At the PBEsol on HSE06 geometries level, the S(Si)–Pt(Si) complex in diamond cubic silicon (charge -1, spin 1/2, about Cs symmetry, nucleus: S with 2 Si at 2.20 Å and 1 Pt at 2.40 Å, part of the defect, 2.4 Å from the atom with the most spin) (remark: this charge is never the stable one) shows an e²Qq/h of ³³S of 18.1 MHz and a N↑ − N↓ in the atom's Voronoi cell of 0.020 electrons. At the HSE06 on r²SCAN geometries level, an O atom (bonded to 3 Ga; 2.07 Å from the defect) at an O vacancy with two H 3.9 and 4.1 Å away (charge 0; as two H on metals; the missing O was bonded to 3 Ga; the metals nearest to the vacant site are Ga at 2.1 Å, Ga at 2.1 Å, Ga at 2.8 Å, Ga at 2.9 Å and Ga at 2.9 Å) in amorphous In-Ga mixed oxide with a molar In-to-Ga ratio of 1:5 (remark: such values missed their lab check; a learned potential made the glass; includes a lasting rearrangement of the glass) shows a ¹⁷O quadrupolar coupling constant C_Q of 5.97 MHz. At the DFT-HSE06 level, Sb(Al) in tetragonal ordered In0.5Al0.5P (P-4m2) shows an ε(+/2+) − Ev of 0.96 eV, an Ec − ε(+/2+) of 1.31 eV, an ε(0/+) − Ev of 1.27 eV, an Ec − ε(0/+) of 0.99 eV, an ε(−/0) − Ev of 2.11 eV and an Ec − ε(−/0) of 0.16 eV. At the DFT-r2SCAN level, Se-substituted GaSb (F-43m, Sb-site dopant fraction 6.25%, dopant concentration 1.1×10²¹ cm⁻³) (non-SOC calculation, ordered array of charge-neutral dopants, undoped r2SCAN+rVV10 cell parameters) (remark: the same calculation in HSE06 missed its lab check) shows a Moss–Burstein shift from rigid-band filling of the pure host to the same electron concentration of 0.712 eV, an optical mass m_opt of the unperturbed host bands filled to the same electron concentration of 0.204 mₑ and an unscreened plasma energy of the undoped host in the rigid-band approximation at the same electron concentration of 2.72 eV. According to optB88-vdW//rev-vdW-DF2, CH2OH on CO-precovered Ir(211) (9.1 CO/nm²) (1.09 nm² surface supercell) (remark: the same calculation in rev-vdW-DF2 missed its lab check on clean surfaces; the layer rearranges into a higher form than its reference, and a lower one may exist; an adsorbed state may be short-lived) has a ΔΔE_ads vs. clean surface (positive = weaker binding) of 1.01 eV. At the DFT-r2SCAN level, a substrate-free layer, 0.42 nm thick, parallel to the (100) plane of orthorhombic Cu3Al (Pmmn) (2 atomic layers, a and b labelled so that a is the shorter) shows a relaxed d_1,2 (top layer = 1) of 2.119 angstrom. According to DFT-r2SCAN, an O atom (bonded to 3 In; 3.99 Å from the defect) at interstitial H (charge +1; as a hydroxyl; nearest metals In at 2.5 Å, In at 2.6 Å, In at 2.6 Å, In at 2.8 Å and In at 3.1 Å) in amorphous mixed oxide of indium, gallium and zinc in the atomic proportions 10:1:1 (remark: not checked against measurements; a learned potential made the glass; includes a lasting rearrangement of the glass; without the cell's charged background, about 0.2 eV higher per unit of positive charge; with the core hole its sign may differ) has an O 1s binding energy shift without final-state effects, relative to the O average in the defect-free film of -0.36 eV and a defect-induced initial-state shift in the O 1s binding energy of the same atom of 0.15 eV. According to r²SCAN+rVV10, a polar o-phase (Pca21) ZrO2 (101) film with 5 layers of metal ions and vacuum on both sides (polar axis along c, clean surfaces) (remark: not checked against measurements; includes the effect of the field from its faces' net charge; it may have no barrier to the lower form; only metastable) has a surface excess stress per side of the slab, parallel to the 5.06 Å cell axis (negative if compressive) of -1.55 N/m, an excess in-plane normal force per unit width per face perpendicular to the 5.06 Å cell edge (positive in tension) of 3.54 N/m and a magnitude of the shear component of the excess stress per face along the 5.06 Å axis of 0.11 N/m. According to PBE0-D3(BJ)//ωB97X-D3(BJ), the gas-phase dissociative electron attachment e⁻ + BMe2(SiMe3) → BMe(SiMe3) + CH3⁻ (remark: not checked against measurements) has a minimum energy thermochemically required for the reaction at 0 K of 4.21 eV. According to DFT-PBEsol, Pb-substituted perovskite CaTiO3 (4 Pb on Ca sites per 8 formula units) (stress-free P42mc structure, one SQS configuration) (remark: not checked against measurements; functionals give different forms of the perovskite cell) has a lowest zone-center optical phonon frequency of the 40-atom cell without LO-TO splitting of 51 cm⁻¹ and a maximum zone-center optical frequency ω_max for the 40-atom cell excluding LO-TO splitting of 839 cm⁻¹. According to r²SCAN+rVV10, SiH3(NMe2) adsorbed on bare 4H-SiC(11-20) (coverage 0.93 per nm², intact) (remark: this method missed its lab check; at best metastable, as a reacted form is lower in r2SCAN+rVV10) has an E_ads (negative for stable adsorption) of -1.76 eV. At the rev-vdW-DF2 level, Ru(Me-amd)2(CO)2 adsorbed on Ru(10-15) precovered with 5.9 O per nm² (1.69 nm² cell, Me-amd: N,N'-dimethylacetamidinate) (remark: the layer rearranges into a higher form than its reference, and a lower one may exist; the search may have missed a lower arrangement of the layer) shows a total net Bader charge summed over the adsorbate atoms of -0.47 e, an adsorption-induced work function shift Δφ of -1.53 eV and a harmonic ν_max of the adsorbate of 3084 cm⁻¹.